Ta2NbHfN4 (Pmm2)
functional: r2SCAN meta-GGA
formation energy per atom: -1.36 eV per atom

intermetallic ZrTiCu (P4/nmm)
functional: DFT (PBEsol)
volume: 16.7 Å³ per atom

intermetallic MnFe₇ (Fm3̄m)
functional: DFT (PBEsol)
remark: doubtful
lowest Γ-point phonon frequency excluding acoustic modes (imaginary reported as negative): 131.4 cm⁻¹

Cs2SeI4 (I4/mmm), +2.4% biaxial strain in the (001) plane
functional: optB88-vdW
lowest Γ-point phonon frequency excluding acoustic modes (imaginary reported as negative): 11.95 cm⁻¹